Simulation summary

compound & space group & case & method & remark & result \\
\hline
cubic HfCaF$_6$ & - & - & r2SCAN & - & heat of formation -4.14 eV per atom \\
NdNiGa$_{2}$ & Cmmm & - & r2SCAN & - & theoretical density 7.53 g/cm³; formation energy with respect to competing phases -21 meV per atom; DOS at E$_F$ 0.55 per eV per atom \\
NiAs-type SnCu & - & - & r2SCAN & - & heat of formation 0.01 eV per atom \\
ThNTe & P4/nmm, no. 129 & - & r²SCAN+rVV10 & - & heat of formation -1.60 eV per atom \\
K$_3$BS$_3$ & P2$_1$/c, no. 14 & - & HSE06 & - & calculated band-gap energy 3.72 eV \\
PtIr$_2$Ni$_2$ & I4/mmm, no. 139 & - & r2SCAN & - & theoretical density 17.71 g/cm³; formation energy with respect to competing phases 38 meV per atom; E$_{coh}$ per atom 5.87 eV per atom; DOS at E$_F$ 1.09 per eV per atom \\
Sc$_2$O$_2$S & P$\bar{3}$m1, no. 164 & (01$\bar{1}$1) surface & r²SCAN+rVV10 & - & E$_{surf}$ 0.97 J m-2 \\
CsCl-type AgY & - & (211) surface & r2SCAN & - & E$_{surf}$ 1.16 J m-2 \\
V$_2$TaB$_6$ & P6/mmm, no. 191 & hydrogen interstitial & r2SCAN & - & binding energy of an extra hydrogen atom to the host lattice -2.29 eV; volume change on inserting one H atom 3.0 Å³; change in total cell magnetisation on addition of one hydrogen atom 1.72 μB \\
Si: silicon with 1 B and 1 C added, in charge state +1, structure 85f0d2 & - & - & PBEsol & - & ΔE vs. initial structure 0.12 eV \\
Sr2MgGe2 & Cmcm & - & r2SCAN & - & mean atomic volume 27.4 A^3/atom \\
10^17.25 cm⁻³ Be-doped GaP from growth at 850 °C and anion share 0.2 & - & - & HSE (33% exact exchange) defect energies in mass action & an upper limit & log10 of the number of compensating elementary charges per cm³ 12 \\